## iron platinum (C2/m)
r²SCAN results
mean Bader charge (Fe): 0.73 e
mean Bader charge (Pt): -0.73 e

## SrRuRhB2 (I-4m2)
r²SCAN results
mean Bader charge (Sr): 1.43 e
mean Bader charge (Ru): -0.39 e
mean Bader charge (Rh): -0.54 e
mean Bader charge (B): -0.25 e

## Fe3IrSi4 (R3)
r²SCAN results
mean Bader charge (Fe): -0.08 e
mean Bader charge (Ir): -1.92 e
mean Bader charge (Si): 0.54 e

## NaBa3Pu2O9 (P1)
r2SCAN+U results
mean Bader charge (Na): 0.87 e
mean Bader charge (Ba): 1.60 e
mean Bader charge (Pu): 2.56 e
mean Bader charge (O): -1.20 e

## BaSr2Al2Sb4 (C2/m)
r2SCAN+rVV10 results
mean Bader charge (Ba): 1.24 e
mean Bader charge (Sr): 1.43 e
mean Bader charge (Al): 1.45 e
mean Bader charge (Sb): -1.75 e

## Pt2AuGa4 (C2/m)
r²SCAN results
mean Bader charge (Pt): -1.12 e
mean Bader charge (Au): -0.61 e
mean Bader charge (Ga): 0.71 e

## NbVAs (Pnma)
r²SCAN results
mean Bader charge (Nb): 0.86 e
mean Bader charge (V): 0.70 e
mean Bader charge (As): -1.56 e

## Cs6OTe2 (Fm-3m)
r2SCAN+rVV10 results
mean Bader charge (Cs): 0.72 e
mean Bader charge (O): -1.41 e
mean Bader charge (Te): -1.46 e

## MgRuPdSn (F-43m)
r²SCAN results
mean Bader charge (Mg): 1.61 e
mean Bader charge (Ru): -1.05 e
mean Bader charge (Pd): -0.96 e
mean Bader charge (Sn): 0.41 e

## NaGd(SO4)2·H2O (P3221)
r²SCAN results
mean Bader charge (Na): 0.91 e
mean Bader charge (Gd): 2.33 e
mean Bader charge (H): 0.63 e
mean Bader charge (S): 4.09 e
mean Bader charge (O): -1.41 e

## CuNbN2 (R-3m)
r²SCAN results
mean Bader charge (Cu): 0.59 e
mean Bader charge (Nb): 2.48 e
mean Bader charge (N): -1.53 e

## Pr2Ga (Pnma)
r²SCAN results
mean Bader charge (Pr): 0.91 e
mean Bader charge (Ga): -1.81 e

## Cu5As (Cmme)
r²SCAN results
mean Bader charge (Cu): 0.08 e
mean Bader charge (As): -0.41 e

## Sr4LaTe5 (I4/mmm)
r2SCAN+rVV10 results
mean Bader charge (Sr): 1.46 e
mean Bader charge (La): 1.58 e
mean Bader charge (Te): -1.49 e

## Cr2SnV3(PO4)6 (P1)
r2SCAN+U results
mean Bader charge (Cr): 1.78 e
mean Bader charge (Sn): 2.75 e
mean Bader charge (V): 2.08 e
mean Bader charge (P): 3.90 e
mean Bader charge (O): -1.50 e

## CoSbAs (P21/c)
r²SCAN results
mean Bader charge (Co): -0.05 e
mean Bader charge (Sb): 0.31 e
mean Bader charge (As): -0.26 e

## Sr6Sn2NF (Fm-3m)
r2SCAN+rVV10 results
mean Bader charge (Sr): 1.32 e
mean Bader charge (Sn): -2.48 e
mean Bader charge (N): -2.00 e
mean Bader charge (F): -0.92 e

## Cs2AgCmBr6 (Fm-3m)
r2SCAN+rVV10 results
mean Bader charge (Cs): 0.88 e
mean Bader charge (Ag): 0.56 e
mean Bader charge (Cm): 1.90 e
mean Bader charge (Br): -0.70 e

## Zr3Te (P21/m)
r²SCAN results
mean Bader charge (Zr): 0.47 e
mean Bader charge (Te): -1.40 e

## C8H6N6NiZn (C2/c)
r2SCAN+rVV10 results
mean Bader charge (Zn): 1.39 e
mean Bader charge (Ni): 0.83 e
mean Bader charge (C): 0.71 e
mean Bader charge (N): -1.43 e
mean Bader charge (H): 0.11 e

## rock salt gallium mononitride
r²SCAN results
mean Bader charge (Ga): 1.76 e
mean Bader charge (N): -1.76 e

## Sc4NiAu3 (P4/mmm)
r²SCAN results
mean Bader charge (Sc): 1.61 e
mean Bader charge (Ni): -1.54 e
mean Bader charge (Au): -1.63 e

## NbCo6Al5 (Cmmm)
r²SCAN results
mean Bader charge (Nb): 1.04 e
mean Bader charge (Co): -1.74 e
mean Bader charge (Al): 1.88 e

## Na2CuF6 (P21/c)
r²SCAN results
mean Bader charge (Na): 0.92 e
mean Bader charge (Cu): 1.81 e
mean Bader charge (F): -0.61 e

## RbBeP (Pnma)
r2SCAN+rVV10 results
mean Bader charge (Rb): 0.77 e
mean Bader charge (Be): 1.60 e
mean Bader charge (P): -2.36 e

## Ca2AgGe (Fm-3m)
r²SCAN results
mean Bader charge (Ca): 1.35 e
mean Bader charge (Ag): -0.96 e
mean Bader charge (Ge): -1.74 e

## Na3MnAs2 (Ibam)
r²SCAN results
mean Bader charge (Na): 0.81 e
mean Bader charge (Mn): 0.78 e
mean Bader charge (As): -1.60 e

## DyFe6Ge6 (Cmcm)
r²SCAN results
mean Bader charge (Dy): 1.48 e
mean Bader charge (Fe): 0.15 e
mean Bader charge (Ge): -0.39 e

## Y2Ir2Zn (C2/c)
r²SCAN results
mean Bader charge (Y): 1.68 e
mean Bader charge (Ir): -1.67 e
mean Bader charge (Zn): -0.03 e

## Ca3TmSb3 (Cc)
r2SCAN+rVV10 results
mean Bader charge (Ca): 1.38 e
mean Bader charge (Tm): 1.62 e
mean Bader charge (Sb): -1.92 e

## Cs3Y2Br9 (R-3c)
r2SCAN+rVV10 results
mean Bader charge (Cs): 0.87 e
mean Bader charge (Y): 2.06 e
mean Bader charge (Br): -0.75 e

## C15H12N4O4S (P-1)
r2SCAN+rVV10 results
mean Bader charge (C): 0.31 e
mean Bader charge (H): 0.17 e
mean Bader charge (O): -0.87 e
mean Bader charge (N): -0.92 e
mean Bader charge (S): 0.44 e